First-principles data

At the r2SCAN level, Ra4OF6 (P42/nmc) shows an electronic permittivity by r2SCAN of 2.45. At the HSE06 level, MnO7Si2Sr2 melilite shows a highest vibration at Γ, without the longitudinal shift, in HSE06 of 1015 cm⁻¹, a strength of the strongest infrared line in HSE06 of 1521 km/mol per formula unit, a strength per volume of all the infrared lines in HSE06 of 40.55 km/mol per Å³ and a share of the strongest infrared line in the strength of all, in HSE06 of 22 %. At the HSE06 level, ZnBeSe2 (I-42d) shows a calculated least direct gap of 3.60 eV, a density of 4.86 g/cm³ and an energy above competing phases of 13 meV/atom. According to r2SCAN, scandium aluminum germanide (ScAlGe) (Cmcm, No. 63) has a ratio of the second-greatest to the greatest of the three principal plasma energies of 0.86, a share of sunlight that a flat surface absorbs of 45 %, a transmittance of daylight through a film 10 nm thick of 20 %, a plasmonic quality −ε1/ε2 at 532 nm of 0.00, a reflectance at 532 nm of 53 % and a contrast of the reflectance between polarisations at 532 nm of 2 points. At the r2SCAN level, the Sc-Co compound ScCo (Pm-3m, No. 221) shows a largest atomic moment of 1.18 μB, a magnetisation of 0.00 T and a size of the spin polarisation at Fermi level of 0.00 %. According to r2SCAN+rVV10, NdW6S8 (R-3) has a formation energy of -0.9 eV per atom. At the r2SCANh level, DyBi2O4Cl (P4/mmm) (remark: 4f levels left out) shows a calculated band gap of 2.5 eV. According to r2SCAN+rVV10, AlAsO3 (aluminium arsenite) (R-3, No. 148) has a barrier to sliding of 2.29 meV/Å² and a barrier to sliding, at the harder gap if there are two of 2.29 meV/Å². According to r2SCAN, the (101) surface of Zr4N5 (C2/m) has a work function of 2.9 eV. According to r2SCAN, titanium molybdenum selenide (Ti4MoSe4) (I4/m, No. 87) has a density of 6.20 g/cm³, an energy above competing phases of 20 meV/atom, a cohesive energy of 4.95 eV/atom and a states at Fermi level of 0.44 per eV per atom. At the isotropic Eliashberg theory in r2SCAN level, BS3Sc4 (Cmmm, No. 65) shows a superconducting temperature by isotropic Eliashberg theory in r2SCAN, with any correction for spin-orbit coupling of 0.0 K. At the r2SCAN level, the Sr-Pd-Cu compound SrPdCu (Imma, No. 74) shows a formation energy of -0.4 eV per atom. At the HSE06 level, LiInSiO4 (Pnma) shows a calculated least direct gap of 5.12 eV, a calculated band gap with spin-orbit coupling of 5.10 eV, a density of 4.59 g/cm³ and an energy above competing phases of -8 meV/atom. At the r2SCAN level, the Y-Ni compound Y2Ni (Pnma, No. 62) shows a volume of 24 Å³ per atom. At the Meep, on r2SCAN with the gap of HSE06 level, copper zinc gallium selenide (CuZn2GaSe4) (I-4, No. 82) shows a wire-grid extinction ratio at 193 nm of 32.2 dB and a wire-grid transmittance at 193 nm of 23 %. At the Boltzmann equation in r2SCAN+U level, B6LaMnO18Sr6 (P-1, No. 2) (remark: without scattering by spins) shows a ratio of the best direction's lattice thermal conductivity to the worst's at 300 K by the Boltzmann equation in r2SCAN+U of 1.14, a lattice thermal conductivity in its worst direction at 300 K by the Boltzmann equation in r2SCAN+U of 1.21 W/(m K) and a mean lattice thermal conductivity in r2SCAN+U at 300 K of 1.30 W/(m K). At the r2SCAN+rVV10, from the Fermi surface level, lithium tin sulfide (LiSn4S8) (R-3m, No. 166) shows a mean plasma frequency of 2.26 eV. According to Boltzmann equation in r2SCAN+U, with Gd's mass set to 45, monoclinic Gd2MoO6 (temperature: 300, grain: 50, mass of: Gd, mass: 45.0) (remark: without scattering by spins) has a lattice thermal conductivity along b at 300 K by the Boltzmann equation in r2SCAN+U, with one element's mass changed of 2.66 W/(m K), a lattice thermal conductivity along c at 300 K by the Boltzmann equation in r2SCAN+U, with one element's mass changed of 3.50 W/(m K) and a mean lattice thermal conductivity in grains of 50 nm at 300 K by the Boltzmann equation in r2SCAN+U, with one element's mass changed of 2.28 W/(m K). According to DD-r2SCANH with spin-orbit coupling, strontium zinc oxide (SrZn4O5) (P3m1, No. 156) has an excess of the least direct gap over the band gap by DD-r2SCANH of 0.00 eV. At the r2SCAN level, the (001) surface plane of alpha-As2BaZn2 (Pnma, No. 62) shows an ionization energy of 3.1 eV. At the r2SCAN level, the Li-Au-Ga compound Li2AuGa (F-43m, No. 216) shows a density of 7.93 g/cm³, an energy above competing phases of -27 meV/atom, a cohesive energy of 2.88 eV/atom and a states at Fermi level of 0.28 per eV per atom. According to r2SCAN, with independent particles, SrCu9Zn2 (I41/amd) has a film's extinction coefficient k at 365 nm of 2.66 and a film's refractive index n at 365 nm of 1.37. At the Boltzmann equation in r2SCAN+rVV10 level, AgZn2GaTe4 (Cm) shows a share of the lattice thermal conductivity that is tunnelling between modes at 300 K by the Boltzmann equation in r2SCAN of 3.00 %, a ratio of the best direction's lattice thermal conductivity to the worst's at 300 K by the Boltzmann equation in r2SCAN of 1.55, a lattice thermal conductivity in its worst direction at 300 K by the Boltzmann equation in r2SCAN of 1.94 W/(m K), a mean width of the phonons, as a share of their frequency, at 300 K by the Boltzmann equation in r2SCAN of 2.40 %, a mean lattice thermal conductivity at 300 K by the Boltzmann equation in r2SCAN of 2.35 W/(m K) and a mean lattice thermal conductivity in r2SCAN with dispersion forces at 300 K in grains of 20 nm of 1.099 W/(m K). According to anisotropic Eliashberg theory in r2SCAN, Ni3Sn-type InTi3 has a superconducting temperature by anisotropic Eliashberg theory in r2SCAN, with any correction for spin-orbit coupling of 0.0 K.